Calculated properties

monoclinic Pt₆Mn₅Fe (C2/m); PBEsol (remark: doubtful); calculated band gap 0.00 eV
monoclinic Nb₂Sn₃S₁₀ (C2/m); EV93 (remark: doubtful: the gap is so narrow that the bands may be crossed or inverted); calculated band gap 0.14 eV
monoclinic Sn₃TiSSe₇ (Cm); GW (G0W0 from r2SCAN); calculated band gap 0.55 eV
orthorhombic TaFeB₂ (Pnma), at the lattice parameters of MoFeB₂; r2SCAN; calculated band gap 0.00 eV
Be2HgZn2Se5 (R3m); EV93; calculated band gap 1.16 eV
monoclinic Li₂CuSbS₄ (Pc), +2% (001) biaxial strain; Hartree-Fock; calculated band gap 8.91 eV
trigonal BaZnBiH (P3m1), at the lattice parameters of SrZnBiH; PBEsol; calculated band gap 0.70 eV
C2H12F6N2Si (C2/c), at 3 GPa; GW (G0W0 from r2SCAN); calculated band gap 11.34 eV
rhombohedral C₃I₃N₃ (R3̄c), P = 1.5 GPa; DD-r2SCANH; calculated band gap 4.37 eV
monoclinic Sr₆LiMgIn₄ (C2/m), -1.5% strain along [100], no Poisson relaxation; PBEsol; calculated band gap 0.00 eV
monoclinic Ca₂LaNbO₆ (P2₁/c); r2SCAN; calculated band gap 3.79 eV
Cd3Hg2ZnTe6 (Cm); HSE06; calculated band gap 0.98 eV
KLiAuAs (R3m), on the lattice of KLiTlAs; PBEsol; calculated band gap 0.00 eV
orthorhombic Mn₃P₄ (Immm); TASK; calculated band gap 0.00 eV
monoclinic InGaAlSb₃ (Cm), [001] axis strained uniaxially by +3%; MS-PBEl; calculated band gap 0.32 eV
orthorhombic Ti₅NbIr₆ (Immm); r2SCAN+SOC; calculated band gap 0.00 eV
FePt5 (P4/mmm); TM; calculated band gap 0.00 eV
rhombohedral HgZnSSe (R3m), -1.5% (0001) biaxial strain; LDA; calculated band gap 0.00 eV
tetragonal Na₂MnSnSe₄ (I4̄), [001] axis strained uniaxially by +2.4%; HSE06; calculated band gap 2.24 eV
hexagonal PtNi₃Si₂ (P6̄m2), P = 3 GPa; HSE06; calculated band gap 0.00 eV
rhombohedral BaSrSn₂Br₁₂ (R3̄m); HSE06; calculated band gap 2.37 eV
monoclinic MgZn₃SeSTe₂ (Cm); HSE06; calculated band gap 2.29 eV
triclinic MoWCoNi₂Si₄ (P1); HSEsol+SOC; calculated band gap 0.00 eV
KLaHf2O6 (Amm2), started as Cm; PBE0@PBE; calculated band gap 6.13 eV
rhombohedral GaAl₃BP₅ (R3m), +1% biaxial strain in (101̄0), no Poisson relaxation; GW (G0W0 from PBEsol); calculated band gap 1.71 eV
trigonal TiZrPtS₆ (P3m1), P = 3 GPa; HSE06+D3(BJ); calculated band gap 0.49 eV
trigonal V₃MnGa₂C₂ (P3̄m1), ordered, space group P3̄m1, 17% unlike pairs; PBEsol; calculated band gap 0.00 eV
monoclinic Rb₂SrZn₂S₄ (C2/m), at the lattice parameters of Cs₂SrZn₂S₄; MVS; calculated band gap 3.16 eV
orthorhombic BaTiAs₂ (Cmcm); HSE06; calculated band gap 0.00 eV
Ca5Se2I6 (C2/m); HSE06; calculated band gap 3.71 eV
Cr3MnSe8 (R-3m), -1.5% biaxial strain in the (0001) plane; HSE06; calculated band gap 0.00 eV
orthorhombic C₄H₆I₂N₂Zn (Cmcm); rVV10; calculated band gap 3.61 eV